(100)-oriented Ba1 Ge2 surface [Pnma, no. 62], Ba termination above Ge by r2SCAN -> tensile surface stress averaged over directions 0.5 N/m